DFT results

[HSE06 (partly with r2SCAN force constants) + T-matrix and Boltzmann transport] 4H-carborundum (P63mc, #186), Au-on-Si substitution, 4H crystal, h site of the Si sublattice, uncharged defect, spin 2S = 3, mean over all directions (remark: the same calculation in r2SCAN missed its lab check; leaves out scattering by the defect's spin or reorientation; from a small supercell, whose images affect the defect strongly): concentration of defects at which the phonon thermal conductivity at 300 K falls by 10% = 1.7e+18 cm⁻³, concentration of defects at which the phonon thermal conductivity at 300 K falls by 50% = 3.2e+19 cm⁻³